## CsLi3S2 (space group P-3m1), -1% biaxial strain in the (0001) plane
r2SCAN+SOC results
electron effective mass m*: 0.44 mₑ

## Sc3Al2InN6 (space group Pmm2, #25)
r²SCAN results
electron effective mass m*: 0.45 mₑ

## TiO2 (space group P3121), +1% uniaxial strain along [0001], other dimensions held
GFN1-xTB (tight binding) results
electron effective mass m*: 2.07 mₑ
experiment: unstrained TiO2 (anatase, I41/amd): electron mass = 1 m_e (approximate)

## MgScGaSnN4 (space group Pm, #6)
GGA-PBEsol results
electron effective mass m*: 0.22 mₑ

## trigonal LiNbO3, uniaxial strain ε = +2.4% along [0001]
GGA-PBE results
remark: doubtful
electron effective mass m*: 1.16 mₑ

## ScAl3O6 (space group Pm), on the lattice of GaAl3O6
GGA-PBEsol results
electron effective mass m*: 0.52 mₑ

## α-LiH2N (space group I-4, #82), +0.75% shear deformation between [001] and [110]
GGA-PBEsol results
electron effective mass m*: 0.55 mₑ

## ordered Ge2.5Si0.5N4 (space group I-4, #82), (001) biaxial strain, ε = +2.4%
GGA-PBEsol results
electron effective mass m*: 0.25 mₑ

## HfTiO4 (space group R-3m), at 15 GPa
GGA-PBEsol results
electron effective mass m*: 0.86 mₑ

## α-cristobalite-like CO2 (space group P41212), +1% uniaxial strain along [001]
GGA-PBE results
electron effective mass m*: 1.02 mₑ

## MgCaAl4O8 (space group F-43m, #216)
DFT-LDA results
electron effective mass m*: 0.37 mₑ

## CuCrOS (space group Pm)
GGA-PBEsol results
remark: doubtful
electron effective mass m*: 0.65 mₑ

## Al7As4Sb3 (space group R3m, #160), ε_biax = -4.5% in the (0001) plane, all other strains zero
GGA-PBE results
remark: doubtful: the gap is so narrow that the bands may be inverted
electron effective mass m*: 0.31 mₑ

## ZrGeO4 (space group P-4m2, #115), P = 6 GPa
GGA-PBE results
electron effective mass m*: 0.27 mₑ

## Al3AsSb2 (space group I-4m2, #119)
GGA-PBEsol results
electron effective mass m*: 0.13 mₑ

## K2NaAlF6 (space group Fm-3m)
mBJ results
electron effective mass m*: 0.62 mₑ

## YScInN3 (space group Cm, #8), +3% shear deformation between [001] and [010]
DFT-LDA results
electron effective mass m*: 0.35 mₑ

## SnGeS4 (space group P-3m1), +1.12% shear strain between [11-20] and [0001]
vdW-DF-cx results
remark: doubtful
electron effective mass m*: 0.38 mₑ

## ordered Si0.25Ge0.75O2 (space group C2, #5), uniaxial [010] strain of +2%, laterally clamped
GLLB-SC results
electron effective mass m*: 0.57 mₑ

## Ba2SrWO6 (space group R-3, #148)
GGA-PBEsol results
electron effective mass m*: 0.80 mₑ

## AgReO4 (space group I4_1/a, #88)
GGA-PBEsol results
electron effective mass m*: 0.94 mₑ

## Y3Sc2InN6 (space group P3m1)
RPBE results
electron effective mass m*: 0.33 mₑ

## Ge2SSe3 (space group C2), -1.2% biaxial strain in the (001) plane
GGA-PBEsol results
electron effective mass m*: 0.52 mₑ

## TiWO5 (space group I4mm)
GGA-PBEsol results
remark: doubtful
electron effective mass m*: 0.36 mₑ